1. N adsorbed on clean Mo(211), coverage 1.0 nm⁻², surface unit cell of 0.97 nm²: r2SCAN+rVV10 (remark: r2SCAN+rVV10's magnetism here may be an artefact) mean Bader charge per added nitrogen atom bonded to 3 Mo -1.28 e, mean N-Mo bond length for added nitrogen bonded to 3 Mo 1.984 Å
2. amorphous indium gallium oxide with an atomic In:Ga ratio of 2:1, Ga atom (neighbours O at 1.90, 1.93, 1.94 and 2.06 Å; H at 1.57 Å; nearest metal Ga at 3.04 Å; 1.57 Å from the defect) at an O vacancy holding one H (charge -1; as H on metal; the missing O was bonded to 1 In and 2 Ga; nearest metals In at 1.5 Å, Ga at 2.1 Å, Ga at 2.1 Å, In at 3.2 Å and Ga at 3.4 Å): r2SCAN meta-GGA (remark: not checked against measurements; a learned potential made the glass; the structure isn't a minimum in HSE06; it may ionize in a larger cell; metals trap two of the electrons, and in HSE06 such forms are almost never as stable as charge +1; without the cell's charged background, about 0.2 eV higher per unit of positive charge; with the core hole its sign may differ) initial-state Ga 1s core-level binding energy shift relative to the Ga average in the defect-free film -0.18 eV, initial-state Ga 1s core-level binding energy shift relative to the same atom in the defect-free structure -0.23 eV
3. Hf-site Zn near the a-HfO2/a-In3GaZn2O8 interface, layer: amorphous HfO2, distance from interface 2: 0.9 Å, bonded atoms: 8 O: HSE06 hybrid DFT (remark: one site in one model; includes a wider rearrangement of the stack; involves a charge at which the stack's own anions bond to each other; this method missed its lab check) effective Hubbard correlation energy U of the defect at charge 0 1.19 eV, effective Hubbard correlation energy U of the defect at charge -1 -0.67 eV
4. hydroxylated (010) face of beta-Ga2O3 bearing 5.8 terminal and 5.8 bridging OH groups per square nanometer, Cl atom (in Cl5Si2; bonded to Si; accepting an H bond from O) of the adsorbed product of the step O-H* + Si2Cl6 → O-Si(SiCl3)Cl2* + HCl (SiCl3 = trichlorosilyl), at a coverage of 0.73/nm²: HSE06 ΔSCF on r2SCAN+rVV10 geometries (remark: its lab check passed, but had no case like this; the product may have lower forms) Cl 2p3/2 binding energy (referenced to the vacuum level of the adsorbate-free surface, calibrated to one measured line) 203.35 eV
5. amorphous In-Zn oxide (In:Zn = 1:2), In atom (bonded to 5 O; 3.22 Å from the defect) at an O vacancy with two H 4.1 and 4.2 Å away (charge 0; as two H on metals; the missing O was bonded to 4 In; the metals nearest to the vacant site are In at 2.3 Å, In at 2.6 Å, In at 2.6 Å, In at 2.8 Å and Zn at 3.0 Å): r2SCAN meta-GGA (remark: such values missed their lab check, which had only other elements; a learned potential made the glass) QCC C_Q for In-115 -284 MHz, electric field gradient asymmetry parameter 0.69
6. amorphous indium gallium oxide with an atomic In:Ga ratio of 1:2, O atom (bonded to 1 In and 2 Ga; 2.79 Å from the defect) at an O vacancy (charge +2; the missing O was bonded to 3 Ga; nearest metals Ga at 2.0 Å, Ga at 2.1 Å, Ga at 2.2 Å, In at 3.2 Å and Ga at 3.7 Å): LAK on r2SCAN geometries (remark: such values missed their lab check; a learned potential made the glass; includes a lasting rearrangement of the glass) ¹⁷O quadrupole coupling C_Q (eQV_zz/h) 4.11 MHz
7. cleavage of hydrogen from surface-bound AlHF2, with AlF2 and H both staying adsorbed, on Ni2Al3(10-11) terminated by aluminum: r2SCAN+rVV10//rev-vdW-DF2 (remark: this method puts whole depositions too far uphill) energy of reaction with all species adsorbed separately 0.36 eV
8. m-hafnium oxide, Ca_Hf-H_i complex, total magnetic moment 0 μB for q = +1 and 1 μB for q = 0, metastable configuration at q = 0: HSE06 hybrid DFT (remark: one charge is never the lowest (negative U)) (0/1+) defect level above the top of the valence band 1.19 eV, (0/1+) defect level below the bottom of the conduction band 4.53 eV
9. B(NH2)2–NHB(NH2)2 cluster model of boron nitride with its B–N bond cleaved by HF in aqueous solution, 3 extra explicit H2O, [etchant] = 1 M, associative pathway: LC-ωPBE-D3(BJ)/SMD//B3LYP-D4 (remark: this method missed its lab check) G(reactant complex) − G(separated reactants) at 25 °C 5.8 kJ mol⁻¹, Gibbs free energy of the first transition state (B-F bond formation) relative to the separated reactants at 25 °C 37.0 kJ mol⁻¹, ΔG for forming the first intermediate, an adduct, from the separate reactants at 25 °C -14.1 kJ mol⁻¹, Gibbs free energy change from the separated reactants to the second intermediate, an adduct, at 25 °C 23.2 kJ mol⁻¹, Gibbs free energy of the third intermediate (adduct) relative to the separated reactants at 25 °C 7.0 kJ mol⁻¹, ΔG_TS4 relative to the sum of the isolated reactants (B-N scission, T = 25 °C) 30.6 kJ mol⁻¹
10. P21/c monoclinic Hf0.5Zr0.5O2 with cation-site Sc (6.25%) and anion-site H (3.12%), unstressed, disorder represented by a single Hf15Zr15Sc2O62H2 quasirandom cell: HSE06 hybrid DFT (remark: not checked against measurements) calculated energy gap (counting any defect levels) 5.53 eV
11. 4H-silicon carbide, S_C-Ti_Si complex, most stable geometry for each charge state: HSE06 hybrid DFT (remark: not checked against measurements) relaxation volume in charge state +1 with the Fermi level at the valence band maximum 14.5 Å^3, ΔV_rel (q = +1, E_F = E_C) 14.9 Å^3, strain derivative of the defect formation energy, dE_f/dε, for biaxial tension in the (001) plane, q = +1, E_F at the VBM -541 meV/%, rate of change of the formation energy with uniaxial-stress tensile strain along [100], q = +1, Fermi energy at the valence band edge, lowest value over orientations -220 meV/%, maximum strain derivative of the defect formation energy over orientations, uniaxial tension along [100], charge state +1, Fermi level at the VBM -203 meV/%
12. H-saturated diamond(110), reaction H(g) + H* → H2(g) (abstraction by a radical) at a surface C atom, surface cell area 1.07 nm²: ωB97M-V//r2SCAN+rVV10 (remark: not checked against measurements) adsorption energy of the reactant before it reacts (negative values mean binding) 0.10 eV, energy of reaction between isolated reactants and isolated products -0.22 eV, reaction energy from separated reactants to adsorbed products, before desorption -0.32 eV, ΔE_des of the gaseous product 0.10 eV
13. cubic Dy2O3, Ag at the Dy position, Wyckoff 8a site, 6-fold coordinated by O, mean neighbour distance 2.28 Å: HSE06 hybrid DFT ZPL energy for electron capture by the -1 charge state 2.96 eV, d_FC (electron capture, initial charge state -1) 1.28 eV, ⟨ħω⟩ (e⁻ capture, initial q = -1) 54 meV, Huang–Rhys factor (lower bound) for electron capture in the -1 charge state 23.4, classical activation energy for non-radiative electron capture by a centre of charge -1 0.56 eV, luminescence band maximum for radiative capture of an electron by the defect with charge -1 1.69 eV
14. bilayer of BiTeCl (Te-Bi-Cl from the bottom) on BiTeCl (Cl-Bi-Te from the bottom) sliding from AcB CbA to AcB AcB stacking, site order: bottom to top, uppercase = anion: r2SCAN+rVV10 (remark: not checked against measurements) peak interlayer shear stress (out of AcB AcB stacking) 318 MPa
15. oxidative reaction of H2SO5 with the Si–H bond of the silicon model cluster Si(SiH3)(OH)2–H in aqueous medium, stepwise oxidation mechanism, with 3 additional explicit waters, etchant as a preformed complex at 1 M: ωB97M-V/C-PCM//B3LYP-D4 (remark: this method missed its lab check) G(reactant complex) − G(separated reactants) at 25 °C 13.2 kJ mol⁻¹, free energy of TS1 (Si–O formation with H transfer) relative to the isolated reactants at 25 °C 57.4 kJ mol⁻¹, ΔG_IM relative to the sum of the isolated reactants (adduct intermediate, T = 25 °C) 38.0 kJ mol⁻¹, ΔG‡_TS2 vs. infinitely separated reactants, H-O formation, Si-H and O-O scission, 2 H transfers, 25 °C 97.6 kJ mol⁻¹, Gibbs energy ΔG of the post-reactive complex relative to the reactants at infinite separation (25 °C) -448.8 kJ mol⁻¹
16. Al3Hf in I4/mmm, free-standing 2.96 nm thick (101) film, D0₂₂ structure, 33 atomic layers, Al-terminated on both faces with the cut 0.90 Å above the next Al layer, 300 K, current along [010]: r2SCAN meta-GGA (remark: not checked against measurements; partly reconstructed from the ideal cut) G_ball/W (ΔE_F = -0.2 eV) 18.5 G₀/nm, G_ball/W (ΔE_F = -0.1 eV) 17.4 G₀/nm, G_ball/W (ΔE_F = +0.1 eV) 14.9 G₀/nm, G_ball/W (ΔE_F = +0.2 eV) 14.1 G₀/nm
17. F_O in amorphous Ga-Zn oxide (Ga:Zn = 1:2), O position with first-shell Ga at 1.83, 1.85 Å and Zn at 1.99 Å in the undefected host, E_F at the CB minimum, (1/2)F2 and (1/2)O2 as energy references: HISS (remark: a learned potential made the glass; not checked against measurements; one site in one model; includes a lasting rearrangement of the glass) E_f (q = +1) 0.29 eV
18. amorphous gallium zinc oxide with an atomic Ga:Zn ratio of 1:5, O atom (bonded to 1 Ga and 2 Zn; 2.88 Å from the defect) at an O vacancy holding two H (charge 0; as two H on metals; the missing O was bonded to 4 Zn; nearest metals Zn at 1.6 Å, Zn at 2.1 Å, Zn at 2.1 Å, Zn at 2.7 Å and Zn at 3.5 Å): LAK on r2SCAN geometries (remark: such values missed their lab check; a learned potential made the glass; includes a lasting rearrangement of the glass) ¹⁷O quadrupole coupling C_Q (eQV_zz/h) 4.50 MHz
19. decomposition of Al(CH3)2Cl* to Al(CH3)Cl* + CH3* on PF3-covered Al/Co-terminated CoAl(110) at 3.3 PF3/nm², 0.91 nm² surface supercell: harmonic transition-state theory on r2SCAN+rVV10//rev-vdW-DF2 (remark: the same calculation in rev-vdW-DF2 missed its lab check on clean surfaces' barriers; an adsorbate has partly split; the slab's lower magnetic state isn't used; may be too fast, as any rise to the separated fragments isn't counted) log10(k_f/s⁻¹) at 200 °C 9.8, log10(k_f/s⁻¹) at 300 °C 10.2, log10(k_f/s⁻¹) at 400 °C 10.4
20. pristine (10-10) facet of hexagonal wurtzite ZnO, etch step (*Cl)2(*O)2(*OH)Zn → the surface without it + ZnCl2(g) (ZnCl2 leaving; once the site has reacted with 2 HCl), 1.34 nm² supercell: r2SCAN+rVV10 (remark: not checked against measurements; a higher saddle may lie on the way; the products lie above the transition state; the saddle covers only part of the step; the saddle may be that of another motion) activation energy 1.30 eV, effective barrier (largest energy rise from an earlier to a later state along the pathway, including desorption) 3.37 eV
21. free-standing (100) slab of polar orthorhombic (Pca21) HfO2 with 6 cation layers, polar axis along c, 1×2 supercell, clean surfaces, 2 Sc substituting for Hf in the outermost cation layer, 1 O vacancy, both per 51 Å² supercell: PBEsol on r2SCAN+rVV10 geometries (remark: not checked against measurements) Sc solution energy with bixbyite Sc2O3 as source and monoclinic HfO2 as sink -0.098 eV per Sc, change in vacuum-level discontinuity on dopant incorporation (surface near the dopants minus remote surface) -0.43 eV
22. the reaction Co(tmeda)Cl2* + Si* → Co(tmeda)Cl* + SiCl* on Co/Si-terminated CoSi2(110), tmeda: tetramethylethylenediamine: rev-vdW-DF2 (remark: this method puts whole depositions too far uphill) energy of reaction with all species adsorbed separately -1.08 eV
23. amorphous In-Zn oxide (In:Zn = 1:3), O atom (bonded to 1 In and 3 Zn; 3.77 Å from the defect) at interstitial H (charge -1; as a hydroxyl; nearest metals In at 2.4 Å, In at 2.5 Å, Zn at 2.6 Å, Zn at 2.8 Å and In at 3.0 Å): LAK on r2SCAN geometries (remark: such values missed their lab check; a learned potential made the glass; it may ionize in a larger cell; metals trap two of the electrons, and in HSE06 such forms are almost never as stable as charge +1) ¹⁷O quadrupole coupling C_Q (eQV_zz/h) -3.60 MHz
24. amorphous indium gallium oxide with an atomic In:Ga ratio of 1:1, O atom (bonded to 1 In and 2 Ga; 2.48 Å from the defect) at an O vacancy holding one H (charge -1; as H on metal; the missing O was bonded to 2 In and 1 Ga; nearest metals Ga at 1.5 Å, In at 1.8 Å, In at 2.3 Å, Ga at 3.0 Å and Ga at 3.3 Å): HSE06 on r2SCAN geometries (remark: such values missed their lab check; a learned potential made the glass; it may ionize in a larger cell; metals trap two of the electrons, and in HSE06 such forms are almost never as stable as charge +1) ¹⁷O quadrupole coupling C_Q (eQV_zz/h) 4.15 MHz
25. protolytic elimination of HI from Ta(CH3O)I4 + CH3OH to form Ta(CH3O)2I3 in the gas phase: ωB97M-V//ωB97X-D3(BJ) (remark: this method missed its lab check on transition metals' reaction enthalpies) reaction enthalpy ΔH_r (298 K) -57.3 kJ mol⁻¹, ΔG_rxn (100 °C, 1 bar) -48.1 kJ mol⁻¹, ΔG_rxn (200 °C, 1 bar) -45.7 kJ mol⁻¹, ΔG_rxn (300 °C, 1 bar) -43.4 kJ mol⁻¹, ΔG_rxn (400 °C, 1 bar) -41.3 kJ mol⁻¹
26. bare amorphous Al2O3, one impact of a neutral 15 eV Ar atom, incidence along the surface normal, lateral distance 0.79 Å to the O atom 0.6 Å below the top and 0.88 Å to the Al atom 1.2 Å below the top, slab temperature 0 K, at peak projectile force: r2SCAN molecular dynamics (remark: the total energy wasn't well conserved; one trajectory, not a mean; a learned potential made the glass) kinetic energy carried by the projectile 2.23 eV
27. c-silicon, Pt_Si-Te_Si complex, net magnetization 0 μB (q = +2), 1 μB (q = +1): r2SCAN meta-GGA (remark: such values missed their lab check) E_rel (q = +2, from the q = +1 geometry) 0.11 eV, Huang-Rhys parameter for charge state +2, from the relaxed geometry of charge state +1 6.5, effective phonon energy at charge +2, +2/+1 configuration coordinate 17 meV, E_rel (q = +1, from the q = +2 geometry) 0.09 eV, Huang-Rhys parameter for charge state +1, from the relaxed geometry of charge state +2 5.2, effective phonon energy at charge +1, +2/+1 configuration coordinate 17 meV
28. single adatom of Fe at a step of type A (square microfacet) on Pt(111): transition-state theory on PBEsol (remark: the same calculation in r2SCAN+rVV10 missed its lab check on barriers) single-path rate of terrace migration by hopping at 25 °C 6.9e+08 s⁻¹, single-path rate of terrace migration by hopping at 100 °C 3.8e+09 s⁻¹, single-path rate of terrace migration by hopping at 250 °C 2.7e+10 s⁻¹, single-path rate of terrace migration by hopping at 400 °C 7.8e+10 s⁻¹
29. the aqueous equilibrium [Bi(C3H4N2)(H2O)7]³⁺ + C3H4N2 ⇌ [Bi(C3H4N2)2(H2O)6]³⁺ + H2O, ligand, in any protonation state: imidazole: ωB97M-V/SMD//B3LYP-D4 with no outer waters (remark: this method missed its lab check; the method's mean absolute error on like measurements is 9.3 log units) binding constant expressed as log10 K at 25 °C 2.4, standard-state reaction Gibbs free energy (25 °C) -13.6 kJ mol⁻¹
30. a-HfO2 on a-InGaZn4O7, O vacancy with added H (charge +3; 5.1 Å into the amorphous HfO2 from the interface; nearest its centre are H at 0.0 Å, O at 1.0 Å and O at 2.3 Å) in a stack: PBEsol on HSE06 geometries (remark: atoms' shifts narrowly missed their lab check; one small model of the interface; includes a wider rearrangement of the stack; atoms move off their sites; the passivant doesn't stay bonded at the defect; the defect has rebonded away from its first site) initial-state contribution to the defect-induced O 1s binding-energy shift of an atom 1.0 Å from the defect's center 1.45 eV, initial-state contribution to the defect-induced O 1s binding-energy shift of an atom 2.3 Å from the defect's center 0.42 eV, initial-state contribution to the defect-induced O 1s binding-energy shift of an atom 2.4 Å from the defect's center 0.48 eV, initial-state contribution to the defect-induced O 1s binding-energy shift of an atom 2.5 Å from the defect's center 0.41 eV, initial-state contribution to the defect-induced Hf 4f binding-energy shift of an atom 2.6 Å from the defect's center 0.30 eV, initial-state contribution to the defect-induced Hf 4f binding-energy shift of an atom 2.7 Å from the defect's center 0.48 eV
31. amorphous oxide with a metal composition of In:Ga:Zn = 10:1:1, O atom (neighbours In at 2.07 Å (which has 5 O), In at 2.12 Å (5 O), In at 2.18 Å (6 O), In at 2.22 Å (6 O)), quenched structure 6, no defects, broadening of 1 eV, energy axis shifted so the ZnO peak matches experiment: LAK with a full core hole on r2SCAN geometries (remark: not checked against measurements; a learned potential made the glass) oxygen K-edge photoabsorption cross section at peak 1 of 3 1.09 Mb, absolute height of the 2nd of 3 peaks in the oxygen K-edge absorption spectrum 0.78 Mb, O K-edge absorption cross section at the 3rd of 3 peaks 0.68 Mb
32. metathesis reaction WCl5 + Al(C2H5)3 → W(C2H5)Cl4 + Al(C2H5)2Cl in the gas phase: ωB97X-D3(BJ) internuclear separation of the reacting W–Cl bond in the first reactant 2.30 Å, Mayer bond index for the W-Cl bond that reacts in the first reactant 1.10, W Hirshfeld charge (first reactant) 0.51 e, reacting Al-C bond distance in reactant 2 1.96 Å, MBO(Al–C) for the reacting bond in the second reactant 1.03, Hirshfeld (stockholder) charge of aluminum in the second reactant 0.57 e